DFT results

formula; space group; case; method; result
Sc2HfNbO; P4/mmm; -; HSE06; DOS within ~0.2 eV of E_F 0.615 states/eV per atom
W3VCN; Imm2, No. 44; +3% biaxial (010) strain at constant perpendicular cell length; r2SCAN+rVV10; DOS within ~0.2 eV of E_F 0.410 states/eV per atom
BaMg3La2; P4/mmm, No. 123; -; r2SCAN; DOS within ~0.2 eV of E_F 0.916 states/eV per atom
ScZrAu6; P4/mmm, No. 123; -; HSE06; DOS within ~0.2 eV of E_F 0.610 states/eV per atom
Nb5Cr; Cmmm, No. 65; -; HSE06; DOS within ~0.2 eV of E_F 0.943 states/eV per atom
BaIr; R-3m; at 8 GPa; HSE06; "DOS within ~0.2 eV of E_F 0.418 states/eV per atom; maximum spin magnetic moment on a single atom 0.082 μB"
Zr2Ti3VO2; Imm2; -3.6% uniaxial strain along [010], other dimensions held; WC; DOS within ~0.2 eV of E_F 0.637 states/eV per atom
TiS; P63/mmc; -; AM05; "DOS within ~0.2 eV of E_F 0.545 states/eV per atom; average Fermi velocity 2.765 10⁵ m/s"
MgPd5Te; P4/mmm, No. 123; -; LDA; DOS within ~0.2 eV of E_F 0.264 states/eV per atom
CoPtB2; Amm2, No. 38; -; HSE06; "DOS within ~0.2 eV of E_F 0.298 states/eV per atom; average Fermi velocity 5.771 10⁵ m/s; shear modulus (VRH average) 70.22 GPa; isotropic Young's modulus in the Voigt–Reuss–Hill (VRH) scheme 195.9 GPa; polycrystalline Poisson's ratio ν (Hill average) 0.395; longitudinal wave speed c_L in a polycrystal 5.662 km/s"
CuTa2Sb3; P-4m2, No. 115; -; HSE06; "DOS within ~0.2 eV of E_F 0.454 states/eV per atom; shear modulus (VRH average) 77.52 GPa; isotropic Young's modulus in the Voigt–Reuss–Hill (VRH) scheme 196.2 GPa; C11 191.0 GPa; C12 116.0 GPa; C13 95.16 GPa"
Sc2Co3Ga; R-3m, No. 166; -; PBEsol; DOS within ~0.2 eV of E_F 1.220 states/eV per atom
CdPdAu6; I4/mmm, No. 139; -; WC; DOS within ~0.2 eV of E_F 0.340 states/eV per atom
CoAgSn4; P4/mmm, No. 123; -; PBEsol; "DOS within ~0.2 eV of E_F 0.554 states/eV per atom; unscreened plasma energy averaged over polarisation directions 5.076 eV; in-plane Drude plasma frequency 5.060 eV; Drude plasma energy ħω_p along the c axis 5.108 eV; ρ × λ (directional average) 13.31 10⁻¹⁶ Ω m²; resistivity–mean free path product in the basal plane 14.16 10⁻¹⁶ Ω m²"
SrPbCu2O2Se2; P3m1, No. 156; -; HSEsol+SOC; DOS within ~0.2 eV of E_F 0.503 states/eV per atom
TaW5Rh2; P-4m2, No. 115; -; PBEsol; "DOS within ~0.2 eV of E_F 1.099 states/eV per atom; shear modulus (VRH average) 123.8 GPa; isotropic Young's modulus in the Voigt–Reuss–Hill (VRH) scheme 326.3 GPa; C11 591.4 GPa; C12 161.5 GPa; C13 158.8 GPa"
Ir2CuAl; P4mm; on the lattice of Ag2CuAl; r2SCAN+SOC; "DOS within ~0.2 eV of E_F 0.810 states/eV per atom; average Fermi velocity 3.035 10⁵ m/s"
CaAgZnSi2; I-4m2, No. 119; -; r2SCAN; DOS within ~0.2 eV of E_F 0.185 states/eV per atom
ScNiCu; Imma, No. 74; -; r2SCAN; "DOS within ~0.2 eV of E_F 0.569 states/eV per atom; unscreened plasma energy averaged over polarisation directions 4.058 eV; ρ × λ (directional average) 12.51 10⁻¹⁶ Ω m²"
Ga3NPSb; P3m1; -; MGGAC; DOS within ~0.2 eV of E_F 0.129 states/eV per atom
Au2GeSb; R3m, No. 160; -; PBEsol; "DOS within ~0.2 eV of E_F 0.447 states/eV per atom; average Fermi velocity 8.800 10⁵ m/s; shear modulus (VRH average) 11.42 GPa; isotropic Young's modulus in the Voigt–Reuss–Hill (VRH) scheme 32.92 GPa; C11 99.03 GPa; C12 85.07 GPa"
MgPtIn; I4mm; -; r2SCAN; "DOS within ~0.2 eV of E_F 0.276 states/eV per atom; average Fermi velocity 9.285 10⁵ m/s; unscreened plasma energy averaged over polarisation directions 6.121 eV; in-plane Drude plasma frequency 6.402 eV; Drude plasma energy ħω_p along the c axis 5.516 eV; ρ × λ (directional average) 12.96 10⁻¹⁶ Ω m²"
WNi4; I4/mmm; on the lattice of WRh4; LDA (VWN); "DOS within ~0.2 eV of E_F 1.810 states/eV per atom; spin polarisation in the vicinity of the Fermi level -50.32 %; maximum spin magnetic moment on a single atom 0.623 μB"
Ti4AsSbBi2; P2/m; -; PBEsol; "DOS within ~0.2 eV of E_F 0.668 states/eV per atom; shear modulus (VRH average) 43.81 GPa; isotropic Young's modulus in the Voigt–Reuss–Hill (VRH) scheme 113.9 GPa; polycrystalline Poisson's ratio ν (Hill average) 0.299; longitudinal wave speed c_L in a polycrystal 4.362 km/s; polycrystalline shear wave velocity 2.334 km/s"
Mg5Ag3; Cmmm, No. 65; -; r2SCAN; DOS within ~0.2 eV of E_F 0.266 states/eV per atom
PtCd5; P-6m2, No. 187; -; LDA (VWN); DOS within ~0.2 eV of E_F 0.344 states/eV per atom
MnPd2PtO6; Cmmm, No. 65; ε_biax = +1.5% in the (001) plane; TASK; "DOS within ~0.2 eV of E_F 0.328 states/eV per atom; spin polarisation in the vicinity of the Fermi level -20.05 %; maximum spin magnetic moment on a single atom 4.370 μB"
FeCu2Sn4; I4/mmm, No. 139; -; optB86b-vdW; DOS within ~0.2 eV of E_F 0.481 states/eV per atom
SrAuZn2Sn; I4mm, No. 107; -; vdW-DF-C09; DOS within ~0.2 eV of E_F 0.379 states/eV per atom
LaCo2Ga2B; P4/mmm, No. 123; -; r2SCAN+SOC; "DOS within ~0.2 eV of E_F 0.406 states/eV per atom; maximum spin magnetic moment on a single atom 0.909 μB; maximum absolute local orbital moment 0.027 μB"
SrZn2In; F-43m, No. 216; lattice parameters set to SrMg2In values; rSCAN; DOS within ~0.2 eV of E_F 0.464 states/eV per atom
YAuSi; P-6m2, No. 187; -; OFR2; "DOS within ~0.2 eV of E_F 0.538 states/eV per atom; average Fermi velocity 4.902 10⁵ m/s"